Simulation summary

Q: What does HSEsol give for a (001)-oriented surface of iron chromium sulfide (C2/m) (15.3 Å thin film) (remark: doubtful: this k-mesh is coarse for a metal)?
A: The vacuum work function is 5.18 eV.

Q: What does HSE06 give for a (010)-oriented surface of Mg6InGa5 (C2/m) (19.3 Å thin film)?
A: The vacuum work function is 3.81 eV.